Computed values

PBEsol+DMFT gives 1T-NbSe2 [P-3m1] a largest persistent d-electron local moment in the paramagnet of 0.140 Bohr magnetons, a max. d-shell μ_inst of 1.707 Bohr magnetons and a mass enhancement m*/m of 1.117.
DFT-LDA gives HfMnCoPt [Pmmm] (on the lattice of VMnCoPt) an electronic density of states near the Fermi level (within about 0.2 eV) of 0.843 states/eV per atom, an average electron speed at the Fermi level of 3.932 10⁵ m/s, a degree of spin polarisation around E_F of -16.97 %, a max. atomic spin moment m_s of 1.484 Bohr magnetons, a magnetocrystalline anisotropy energy (positive for an easy axis) of -0.154 meV per atom and a magneto-crystalline anisotropy energy (MAE) per volume (positive values favour an easy axis) of -2.097 MJ/m³.
PET-OMat-S (machine-learned potential) gives Sc2InGaN4 [Amm2] a mean atomic volume of 14 Å3/atom.
HSE06 hybrid DFT gives Cs3TaSe3Te [Cmc21] a formation enthalpy of -1.2 eV atom⁻¹.
DFT (PBEsol) predicts that MgHg2WN4 [I-42m] (remark: doubtful: the gap is so narrow that the bands may be inverted) has an orientationally averaged effective hole mass (harmonic average) of 3.737 m_0.
r2SCAN meta-GGA predicts that HfTaNb4B8 [C2/m] has a lattice parameter a of 4.581 Å, a length of lattice vector b of 14.11 Å, a c lattice constant of 4.582 Å, a density of 9.180 g/cm^3, an average nearest-neighbor distance of 2.080 Å and a conventional-cell β of 93.20 °.
r²SCAN+SOC gives NaTiS2 (sodium titanium disulfide) [P-3m1] an electronic density of states near the Fermi level (within about 0.2 eV) of 0.640 states/eV per atom.
PET-OMat-S (machine-learned potential) gives CdPtPd2 [P4/mmm] (remark: without LO-TO splitting) a maximum zone-center phonon frequency (no LO-TO splitting) of 191 cm⁻¹.
PET-MAD-S 1.6 (machine-learned potential) predicts that Ti3TaCd2C2 [P3m1] (on the lattice of Ti3TaIn2C2) has a C44 of 66.09 GPa, a Poisson's ratio from the Hill-averaged bulk and shear moduli of 0.258, a longitudinal wave velocity of the polycrystalline aggregate of 5.381 km/s, a v_t (polycrystal) of 3.072 km/s and a Debye temperature derived from elastic moduli of 411.5 K.
r²SCAN+D3(BJ) predicts that CdAg3 [Pm-3m] (remark: doubtful: it includes the strain energy of another functional's geometry) has a formation enthalpy of 0.0 eV atom⁻¹.
OFR2 gives Tl2TeCl4Br2 [I4/mmm] a formation enthalpy of -0.9 eV atom⁻¹.
HSE06 hybrid DFT gives CrPd2Ag [P4/mmm] (at 16 GPa) a net magnetization of 1.0 Bohr magnetons per atom.
DFT-LDA gives CaMgCo4 [F-43m] (+1.5% uniaxial strain along [001]) an E(ε) − E(0) of 0.678 meV per atom and a σ_uniaxial (tensile > 0) of 1.513 GPa.
rev-vdW-DF2 gives TiZr2S5Se [Cm] (-2.25% biaxial strain in the (001) plane) an onset of the high-absorption region (α ≥ 10/μm) of 1.137 eV, a reflectivity at 589 nm of 44.82 %, a n(589 nm) of 3.444, an Im(ñ) at 589 nm of 2.284, a n(193 nm) of 1.661 and an Im(ñ) at 193 nm of 1.993.
WC gives TlVF8 [Amm2] (on the lattice of TlNbF8) a calculated energy band gap of 1.4 eV.
PET-OMat-S (machine-learned potential) predicts that PdPtAu7 [P-31m] has a bulk modulus B of 150 GPa.